First-principles data

Calculations on the (110) surface of Rb2MgHfO2F4 in P4/mmm with r2SCAN yield a surface energy of 1.0 J/m2. Calculations on NaSr7Ge8O24(110) in Pm-3m with r2SCAN yield a surface energy of 1.2 J/m2. With r2SCAN+rVV10, we obtain for Na2SnS3(10-1) in C2/m an ionization potential of 5.6 eV. Calculations on Cs6InAs3 in P21/m with r2SCAN+rVV10 yield a shear modulus of 10 GPa and a Young's modulus of 25 GPa. With r2SCAN, we obtain for Fe3CoAl4 in P4/mmm a density of 5.68 g/cm³, an energy above competing phases of 23 meV/atom, a cohesive energy of 4.43 eV/atom and a states at Fermi level of 0.24 per eV per atom. Calculations on AlB2-type ThNi2(11-22) (spin-unpolarized) with r2SCAN yield a work function of 3.3 eV. Calculations on CsBiO2 in C2/c with HSE06 yield a calculated least direct gap of 3.35 eV. With r2SCANh, we obtain for Ge6Si6AsS26 in P1 a formation energy of -0.5 eV/atom. Calculations on Bi2Sb2SiO8 in Pcca with r2SCAN yield a bulk modulus of 52 GPa. With r2SCAN, we obtain for MnCo2As in Fm-3m a volume of 12 Å³/atom. With r2SCAN, we obtain for Ta5B6(131) in Cmmm a work function of 4.4 eV. Calculations on BiWSbO6 in C2 with r2SCAN yield a density of 7.97 g/cm³, an energy above competing phases of 13 meV/atom and a cohesive energy of 5.14 eV/atom. Calculations on ScTaSi2O8 in I-4m2 with r2SCAN0 yield a calculated band gap of 6.5 eV. With r2SCAN, we obtain for NaZr5N7(130) in Cmcm an ionization potential of 3.9 eV. With r2SCAN, we obtain for LaAgPoO in P4/nmm a formation energy of -2.0 eV/atom. With PBE0, we obtain for CaCdW2O8 in C2/m a magnetic moment of 0.0 μB/atom. With r2SCAN, we obtain for CoFe3N4 in P-43m a shear modulus of 55 GPa and a Young's modulus of 149 GPa. Calculations on LiCu3(0001) in P63/mmc with r2SCAN yield a work function of 4.0 eV. Calculations on SrLa8Zr7N16(122) in P-1 with r2SCAN yield a work function of 1.5 eV. Calculations on Mn2Co4AlSb in I41/amd with r2SCAN yield a volume of 12 Å³/atom. With r2SCAN, we obtain for SrAg2GeS4 in I-42m a volume of 23 Å³/atom. With r2SCAN+rVV10, we obtain for TlDySe2 in R-3m a volume of 28 Å³/atom. With r2SCAN, we obtain for ZrTa3N6 in P21/m a magnetic moment of 0.0 μB/atom. With r2SCAN+rVV10, we obtain for ordered Ba0.5Sr0.5Te in R-3m a magnetic moment of 0.0 μB/atom. With LAK, we obtain for cubic perovskite SrMnO3 a calculated excess of the least direct gap over the band gap in LAK of 0.00 eV. With HSE06, we obtain for CuAl2O3(OH) in Cm a calculated least direct gap of 4.41 eV. Calculations on Zr2CO in Fd-3m with r2SCAN yield a density of 6.90 g/cm³, an energy above competing phases of 24 meV/atom, a cohesive energy of 7.43 eV/atom and a states at Fermi level of 0.23 per eV per atom. With r2SCAN, we obtain for Zr3SiC2(20-21) in P63/mmc a surface energy of 2.0 J/m2. Calculations on TlCaPb2SnV3O12 in P-1 with HSE06 yield a formation energy of -2.1 eV/atom. Calculations on Li5AlTe4 in Pmmn with optB86b-vdW yield a magnetic moment of 0.0 μB/atom. Calculations on Ta2Ga2N in P63/mmc with r2SCAN yield a density of 11.66 g/cm³, an energy above competing phases of 128 meV/atom, a cohesive energy of 5.84 eV/atom and a states at Fermi level of 0.24 per eV per atom. With r2SCAN, we obtain for La3InO6(221) in Cmc21 a surface energy of 0.9 J/m2.